First-principles data

Task: estimate the rev-vdW-DF2 result for the TaSi$_{2}$(10$\bar{1}$2) slab with one O atom substituted at the Ta site 1.2 Å below its Si-terminated surface (structural relaxation displaces oxygen from the site) (remark: metastable, as the impurity lies lower away from the site).
Answer: vertical position of O above the clean surface's outermost atoms 0.45 Å, O displacement from the ideal lattice site 2.10 Å, nearest-neighbor O–Si distance 1.69 Å, Bader charge of the oxygen atom -1.55 e and maximum relaxation distance of any host atom 0.64 Å

Task: estimate the rev-vdW-DF2 result for an interstitial O atom beneath the Ir(111) surface (most favorable subsurface site in the top 2.15 Å for the most weakly adsorbed atom at a coverage of 10.3 O atoms per nm² (6 per supercell), the rest left on the surface).
Answer: vertical position of O above the clean surface's outermost atoms -0.35 Å, nearest-neighbor O–Ir distance 1.98 Å, nearest O–O distance for the O atom 2.42 Å, distance from O to its nearest O neighbor in the adlayer 2.42 Å and Bader charge of the oxygen atom -0.85 e

Q: What does rev-vdW-DF2 give for Al-terminated Al$_{3}$Ta(110) with subsurface interstitial O (least strongly bound atom of the O adlayer (4.3 nm⁻², 3 per cell), lowest-energy site at a depth of 2.15 to 5 Å, other adatoms remaining on the surface)?
A: The vertical position of O above the clean surface's outermost atoms is -3.85 Å, the nearest-neighbor O–Al distance is 1.95 Å, the nearest-neighbor O–Ta distance is 2.12 Å, the distance from O to its nearest O neighbor in the adlayer is 5.31 Å and the Bader charge of the oxygen atom is -1.85 e.

Task: estimate the rev-vdW-DF2 result for O_Ta defect at a depth of 0.6 Å in N-terminated ε-TaN(10$\bar{1}$1) (structural relaxation displaces oxygen from the site) (remark: metastable, as the impurity lies over 1 eV lower away from the site).
Answer: vertical position of O above the clean surface's outermost atoms -1.20 Å, O displacement from the ideal lattice site 1.69 Å, nearest-neighbor O–Ta distance 1.94 Å, Bader charge of the oxygen atom -1.11 e and maximum relaxation distance of any host atom 0.62 Å

Q: What does rev-vdW-DF2 give for the transition state for diffusion of O into the Al-terminated θ-CuAl2(001) surface (O coverage 5.5 nm⁻² (4 per cell), least strongly bound atom between its lowest-energy surface and subsurface (depth ≤ 2.15 Å) sites, others stay on the surface)?
A: The vertical position of O above the clean surface's outermost atoms is -0.76 Å, the nearest-neighbor O–Al distance is 1.81 Å, the distance from O to its nearest O neighbor in the adlayer is 2.49 Å and the Bader charge of the oxygen atom is -1.75 e.

Q: What does rev-vdW-DF2 give for O-substituted Cu(100) (one host atom replaced in the top layer) (structural relaxation displaces oxygen from the site)?
A: The vertical position of O above the clean surface's outermost atoms is 0.81 Å, the O displacement from the ideal lattice site is 2.19 Å, the nearest-neighbor O–Cu distance is 1.89 Å, the Bader charge of the oxygen atom is -0.96 e and the maximum relaxation distance of any host atom is 0.20 Å.

Q: What does rev-vdW-DF2 give for subsurface O_i beneath Al/Rh-terminated RhAl(110) (most favorable subsurface site in the top 2.15 Å for the most weakly adsorbed atom at a coverage of 5.3 O atoms per nm² (4 per supercell), the rest left on the surface)?
A: The vertical position of O above the clean surface's outermost atoms is -0.89 Å, the nearest-neighbor O–Al distance is 1.83 Å, the nearest-neighbor O–Rh distance is 2.25 Å, the distance from O to its nearest O neighbor in the adlayer is 2.73 Å and the Bader charge of the oxygen atom is -1.38 e.

Q: What does rev-vdW-DF2 give for subsurface interstitial O under the Ni-terminated δ-Ni2Si(100) surface (axes b < a < c, the most weakly bound atom of an adsorbed layer of 9.6 O atoms/nm² (5 per cell), with the others left on the surface, most stable site 2.15 to 4.3 Å deep)?
A: The vertical position of O above the clean surface's outermost atoms is -4.59 Å, the nearest-neighbor O–Si distance is 1.77 Å, the nearest-neighbor O–Ni distance is 2.06 Å, the distance from O to its nearest O neighbor in the adlayer is 5.51 Å and the Bader charge of the oxygen atom is -1.53 e.

Task: estimate the rev-vdW-DF2 result for O in place of one Co atom 0.9 Å below the Co/Si-terminated CoSi(100) surface (O relaxes off the site).
Answer: vertical position of O above the clean surface's outermost atoms 0.50 Å, O displacement from the ideal lattice site 2.31 Å, nearest-neighbor O–Si distance 1.71 Å, nearest-neighbor O–Co distance 2.09 Å, Bader charge of the oxygen atom -1.53 e and maximum relaxation distance of any host atom 0.25 Å

Task: estimate the rev-vdW-DF2 result for the Al$_{3}$Ti(110) slab with one O atom substituted at the Ti site 4.0 Å below its Al-terminated surface (structural relaxation displaces oxygen from the site).
Answer: vertical position of O above the clean surface's outermost atoms -2.73 Å, O displacement from the ideal lattice site 1.87 Å, nearest-neighbor O–Al distance 1.87 Å, nearest-neighbor O–Ti distance 2.23 Å, Bader charge of the oxygen atom -1.74 e and maximum relaxation distance of any host atom 0.25 Å

Q: What does rev-vdW-DF2 give for O-substituted Rh(110) (one host atom replaced in the top layer) (structural relaxation displaces oxygen from the site)?
A: The vertical position of O above the clean surface's outermost atoms is 0.65 Å, the O displacement from the ideal lattice site is 1.79 Å, the nearest-neighbor O–Rh distance is 1.85 Å, the Bader charge of the oxygen atom is -0.70 e and the maximum relaxation distance of any host atom is 0.14 Å.

Task: estimate the rev-vdW-DF2 result for O in place of one Si atom in the top plane of the Si/Ti-terminated C54-TiSi2(131) surface (axes a < b < c, O relaxes off the site).
Answer: vertical position of O above the clean surface's outermost atoms 0.88 Å, O displacement from the ideal lattice site 1.90 Å, nearest-neighbor O–Ti distance 1.85 Å, Bader charge of the oxygen atom -1.07 e and maximum relaxation distance of any host atom 0.23 Å